Calculations on an H atom (neighbours Ga at 1.65 Å (which has 3 O), In at 1.84 Å (5 O); nearest O at 2.53 and 2.54 Å) at an O vacancy holding one H (charge +1; as H on metal; the missing O was bonded to 1 In and 2 Ga; nearest metals Ga at 1.8 Å, In at 1.9 Å, Ga at 2.2 Å, Ga at 3.6 Å and Ga at 3.7 Å) in amorphous In-Ga-Zn-O (In:Ga:Zn = 1:2:1) with DFT-r2SCAN (remark: such values missed their lab check, which had only other elements; a learned potential made the glass; includes a lasting rearrangement of the glass) yield a quadrupole coupling C_Q of ²H of 0.089 MHz and a field-gradient asymmetry η of 0.27.
With LAK on r2SCAN geometries, we obtain for an H atom (neighbours Zn at 1.64 Å (which has 3 O), Ga at 1.68 Å (4 O); nearest O at 2.38 and 2.57 Å) at interstitial H (charge -1; as H on metal; nearest metals Zn at 1.7 Å, Ga at 1.7 Å, Ga at 3.1 Å, In at 3.4 Å and In at 3.4 Å) in amorphous InGaZnO4 (remark: such values missed their lab check, which had only other elements; a learned potential made the glass; usually not the lowest form at this charge; includes a lasting rearrangement of the glass) a quadrupole coupling C_Q of ²H of 0.081 MHz and a field-gradient asymmetry η of 0.31.
With LAK on r2SCAN geometries, we obtain for an H atom (of a hydroxyl; nearest O at 0.974 and 1.97 Å; its O has Zn at 1.92 Å (which has 5 O), In at 2.26 Å (5 O)) at interstitial H (charge -1; as a hydroxyl; nearest metals Zn at 2.5 Å, In at 2.8 Å, In at 2.8 Å, Ga at 3.0 Å and Ga at 3.1 Å) in amorphous In-Ga-Zn-O (In:Ga:Zn = 4:1:1) (remark: such values missed their lab check, which had only other elements; a learned potential made the glass; it may ionize in a larger cell; metals trap two of the electrons, and in HSE06 such forms are almost never as stable as charge +1) a quadrupole coupling C_Q of ²H of 0.268 MHz and a field-gradient asymmetry η of 0.04.
Calculations on an H atom (of a hydroxyl; nearest O at 0.980 and 2.00 Å; its O has In at 2.11 Å (which has 5 O), In at 2.25 Å (6 O)) at interstitial H (charge -1; as a hydroxyl; nearest metals In at 2.5 Å, Zn at 2.7 Å, In at 2.8 Å, In at 2.8 Å and In at 3.1 Å) in amorphous In-Ga-Zn-O (In:Ga:Zn = 2:1:3) with DFT-r2SCAN (remark: such values missed their lab check, which had only other elements; a learned potential made the glass; it may ionize in a larger cell; metals trap two of the electrons, and in HSE06 such forms are almost never as stable as charge +1; includes a lasting rearrangement of the glass) yield a quadrupole coupling C_Q of ²H of 0.254 MHz and a field-gradient asymmetry η of 0.02.
With LAK on r2SCAN geometries, we obtain for an H atom (of a hydroxyl; nearest O at 0.993 and 1.66 Å; its O has Ga at 1.91 Å (which has 4 O), Ga at 1.95 Å (4 O)) at interstitial H (charge +1; as a hydroxyl; nearest metals Ga at 2.4 Å, Ga at 2.5 Å, Ga at 2.5 Å, Ga at 2.7 Å and In at 3.2 Å) in amorphous In-Ga-Zn-O (In:Ga:Zn = 1:3:2) (remark: such values missed their lab check, which had only other elements; a learned potential made the glass) a quadrupole coupling C_Q of ²H of 0.205 MHz and a field-gradient asymmetry η of 0.11.
With DFT-r2SCAN, we obtain for an H atom (neighbours In at 1.89 Å (which has 4 O), Zn at 1.99 Å (3 O), In at 2.40 Å (4 O); nearest O at 2.62 and 2.67 Å) at an O vacancy holding one H (charge +1; as H on metal; the missing O was bonded to 2 In and 2 Zn; nearest metals Zn at 2.0 Å, In at 2.2 Å, Zn at 2.2 Å, In at 2.3 Å and Ga at 3.7 Å) in amorphous In-Ga-Zn-O (In:Ga:Zn = 5:1:6) (remark: such values missed their lab check, which had only other elements; a learned potential made the glass) a quadrupole coupling C_Q of ²H of 0.035 MHz and a field-gradient asymmetry η of 0.63.
Calculations on an H atom (of a hydroxyl; nearest O at 0.977 and 2.07 Å; its O has Zn at 2.11 Å (which has 4 O), In at 2.26 Å (6 O), In at 2.28 Å (5 O)) at interstitial H (charge +1; as a hydroxyl; nearest metals In at 2.6 Å, In at 2.7 Å, Zn at 2.9 Å, In at 2.9 Å and In at 3.1 Å) in amorphous In-Ga-Zn-O (In:Ga:Zn = 3:1:1) with HSE06 on r2SCAN geometries (remark: such values missed their lab check, which had only other elements; a learned potential made the glass) yield a quadrupole coupling C_Q of ²H of 0.263 MHz and a field-gradient asymmetry η of 0.07.
Calculations on an H atom (neighbours Ga at 1.57 Å (which has 3 O), In at 2.38 Å (5 O); nearest O at 2.50 and 2.77 Å) at an O vacancy holding two H (charge +2; as one H on metal and a hydroxyl; the missing O was bonded to 3 In and 1 Ga; nearest metals Ga at 1.8 Å, In at 2.3 Å, In at 2.5 Å, In at 2.5 Å and Ga at 3.6 Å) in amorphous In-Ga-Zn-O (In:Ga:Zn = 2:1:2) with LAK on r2SCAN geometries (remark: such values missed their lab check, which had only other elements; a learned potential made the glass) yield a quadrupole coupling C_Q of ²H of 0.076 MHz and a field-gradient asymmetry η of 0.03.